Computed values

Q: What does HSE06 give for Sr replacing Al in ordered Sc₀.₁₂₅Al₀.₈₇₅N (Cm, monoclinic) (an ordered alloy, on the 2a site with 4 N neighbours at a mean 1.91 Å) (remark: this charge state isn't settled)?
A: The r_min(Sr–N), charge state q = +3 is 2.20 Å, the off-centre displacement of the Sr atom at charge +3 is 0.78 Å, the r_min(Sr–N), charge state q = +1 is 2.28 Å, the off-centre displacement of the Sr atom at charge +1 is 0.17 Å, the r_min(Sr–N), charge state q = 0 is 2.29 Å and the off-centre displacement of the Sr atom at charge 0 is 0.15 Å.